Computed values

Within rev-vdW-DF2, CH3C(CH3)OH* → CH3C(CH3)O* + H* on Mo(110) (remark: this method missed its lab check) is found to have an activation energy from the adsorbed reactant of 0.55 eV. cyclo[C(CH2CH3)(O)CHCHCHCH]* → EtCp* + O* on Ru(10-15) was studied in rev-vdW-DF2 (remark: this method missed its lab check), where its activation energy from the adsorbed reactant equals 0.15 eV.